Computed values

Formula; Space group; Case; Theory; Remark; Result; experiment
pyrochlore Hg2Ru2O7; -; (211) face; r²SCAN+rVV10; -; specific surface energy 1.4 J/m^2; -
MgZr3Co8; R3m; -; r2SCAN; -; ΔE for the lowest-energy site swap of two unlike atoms -0.16 eV; -
pyrochlore Bi2Pt2O7; -; -; r2SCAN; -; total magnetic moment per atom 0.0 μB per atom; -
La2Ni2I; C2/m; no spin; r²SCAN+rVV10; -; atomic volume 26 Å³/atom; -
BaBi2O6; P-31m; -; HSE06; -; "calculated Eg^dir 2.99 eV; crystal density 6.94 g/cm^3; formation energy with respect to competing phases -11 meV/atom"; band gap 1.93 eV (PbSb2O6 type)
NiAs-type VP; P63/mmc; -; optB86b-vdW; -; "crystal density 5.15 g/cm^3; formation energy with respect to competing phases 9 meV/atom; density of states at the Fermi energy 0.65 per eV per atom"; density 4.7 g/cm³ (NiAs type, 298 K)
TaAs; I41md; (112) surface; r2SCAN; -; specific surface energy 2.0 J/m^2; -
ScU4N5; I4/mmm; -; r2SCAN; -; atomic volume 14 Å³/atom; -
SrCaYBiO6; P-1; (1-12) face; r2SCAN; -; specific surface energy 1.2 J/m^2; -
Nb5Os; Cmmm; (001) face; r2SCAN; on the Nb side of (001), with the saddle 1.70 eV below the gas; activation barrier Ea for dissociative adsorption of N2(g) calculated with the r2SCAN functional 0.00 eV; -
Zr5Pb3; P63/mcm; (10-12) surface; r²SCAN+rVV10; -; work function 4.1 eV; -
Ni2RhS4; Imma; (110) face; the study of adsorption in BEEF-vdW (on RPBE's structures); -; "Bayesian error estimate σ for the adsorption energy of hydrogen (BEEF-vdW) 0.08 eV; Bayesian error estimate σ for the adsorption energy of sulfur (BEEF-vdW) 0.08 eV; BEEF-vdW ensemble uncertainty in the adsorption energy difference between H and S 0.06 eV"; -